Simulation summary

1. Ge4SiC5 (Cm): PBEsol volume 11.6 Å³/atom
2. PdSi (F-43m): PET-OMat-S (machine-learned potential) formation energy -0.05 eV/atom; vs experimental value: PdSi (Pnma): formation enthalpy -54 kJ/mol
3. Ba2ZrHfO6 (P4/mmm): PBEsol density 7.362 g/cm³, mean distance to the nearest neighbour 2.249 Å, lattice constant a 4.164 Å, lattice constant c 8.330 Å, mean distance from the Hf site to its 6 nearest neighbours 2.077 Å
4. NaCdBr3 (R-3): LDA (remark: doubtful) hole mass (harmonic mean over directions) 1.319 m_e
5. matlockite-type BaFI (P4/nmm): WC mean electron effective mass 0.46 m_e
6. In2Al4As5Sb (P3m1): r2SCAN calculated smallest direct gap 0.814 eV
7. Ti5WCo4 (P4/mmm): PBEsol bulk modulus 195 GPa
8. LiMgFeO3 (Imm2), +1.5% strain along [001], no Poisson relaxation: HSE06 net magnetic moment 0.00 μB/atom
9. TiNb2MoS8 (Imm2): GFN1-xTB (tight binding) density of states within about 0.4 eV of the Fermi level 0.859 states/eV per atom
10. Co2WGe3 (P-4m2): MACE-MPA-0 (machine-learned potential) shear modulus (Hill average) 59.23 GPa, Young's modulus (Hill average) 157.9 GPa, elastic constant C11 236.5 GPa, elastic constant C12 107.3 GPa, elastic constant C13 116.5 GPa, elastic constant C33 270.1 GPa
11. MoAg (Pmma), lattice fixed to that of MoPt: PBEsol density of states within about 0.2 eV of the Fermi level 0.718 states/eV per atom, mean Fermi velocity 4.462 10⁵ m/s
12. Ga (Pa-3): r2SCAN reflectance at 589 nm 90.38 %, refractive index at 589 nm 1.236, extinction coefficient at 589 nm 6.811, refractive index at 193 nm 0.392, extinction coefficient at 193 nm 2.034; vs experimental value: Ga (phase not stated): refractive index 1.26 (at 436 nm, solid, melted between cover glasses and recrystallised)
13. HfZrC2 (P4/mmm): PET-MAD-S 1.6 (machine-learned potential) formation energy -1.09 eV/atom
14. Mg2HfZrCo2Ga2 (P-4m2), lattice fixed to that of Mg2HfZrRh2Ga2: PBEsol+SOC net magnetic moment 0.18 μB/atom
15. KCuGaF6 (C2): r2SCAN reflectance at 589 nm 3.401 %, refractive index at 589 nm 1.452, extinction coefficient at 589 nm 0.000, refractive index at 193 nm 1.456, extinction coefficient at 193 nm 0.038
16. Sn2Sb2Te3S2 (Cm), -4.5% (100) biaxial strain: r2SCAN energy relative to the unstrained cell 33.95 meV/atom, mean in-plane stress, positive in tension -4.427 GPa